First-principles data

Ti(N(CH3)2)2Cl2 adsorbed on Al-terminated Al3Ti(110) precovered with 5.0 C2H5 per nm² (1.4 nm² cell) was studied in rev-vdW-DF2, where its d_max(Ti-N) within the adsorbate equals 1.88 Å, its d_max(C-N) within the adsorbate equals 1.46 Å and its Ti–Cl bond distance in the adsorbate equals 2.25 Å.